Au_i in aluminum nitride was studied in HSE06, where its minimum Au–N interatomic distance in charge state +2 equals 1.97 Å, its minimum Au–N interatomic distance in charge state +1 equals 1.96 Å and its minimum Au–N interatomic distance in charge state -1 equals 2.11 Å.